HgZn2Te3 [Cc] by DFT (r2SCAN) -> ε∞ (r2SCAN) 9.30